First-principles data

At the r2SCAN+rVV10 level, a Cd-for-Hf substitution (Cd_Hf) in 1T-HfS2 (remark: this charge state isn't settled) shows a nearest-neighbour Cd–S distance, charge state 0 of 2.48 angstrom, a Cd displacement from the ideal lattice site, charge state 0 of 0.56 angstrom, a nearest-neighbour Cd–S distance, charge state -1 of 2.58 angstrom and a Cd displacement from the ideal lattice site, charge state -1 of 0.07 angstrom.
At the DD-RSH-CAM level, Cd on Ge's site in Ge4Se3S (space group P-1) (an ordered alloy, on the 2i site with 1 S + 2 Se neighbours at a mean 2.53 Å) shows a nearest-neighbour Cd–S distance, charge state 0 of 2.57 angstrom, a Cd displacement from the ideal lattice site, charge state 0 of 0.05 angstrom, a nearest-neighbour Cd–S distance, charge state -2 of 2.72 angstrom and a Cd displacement from the ideal lattice site, charge state -2 of 0.29 angstrom.